{"compound": "InGaNAs", "space_group": "No. 160", "system": "external pressure of 2 GPa", "method": "PBE+rVV10L", "electronic density of states near the Fermi level (within about 0.2 eV) [states/eV per atom]": 0.242}
{"compound": "PdNiLi4As4", "space_group": "No. 12", "system": "+1% (001) biaxial strain", "method": "WC", "electronic density of states near the Fermi level (within about 0.2 eV) [states/eV per atom]": 0.200}
{"compound": "zeta-Nb2O5", "method": "HSE06@PBE", "theoretical minimum direct band gap [eV]": 4.635, "lab value": "Nb2O5 (orthorhombic, Pbam): band gap = 3.5 eV"}
{"compound": "ordered NaLiS0.5Se0.5", "space_group": "No. 160", "method": "PBEsol", "average volume per atom [Å³ per atom]": 21}